DFT results

r2SCAN+rVV10//rev-vdW-DF2 gives atomic H adsorbed on Ru(0001) precovered with 0.6 cymene per nm² (1.59 nm² cell, cymene: p-cymene) (remark: the same calculation in rev-vdW-DF2 missed its lab check on clean surfaces; the clean surface's cell may differ in width) a change in adsorbate binding energy from the clean surface (positive = weakened, negative = strengthened) of 0.07 eV. optB88-vdW//rev-vdW-DF2 predicts that MoBr4 adsorbed on Mo(110) precovered with 23.2 B per nm² (1.12 nm² cell) (remark: the same calculation in rev-vdW-DF2 missed its lab check on clean surfaces; an adsorbed state may be short-lived; it may split as it lands; it binds differently on the clean surface) has a change in adsorbate binding energy from the clean surface (positive = weakened, negative = strengthened) of 5.42 eV.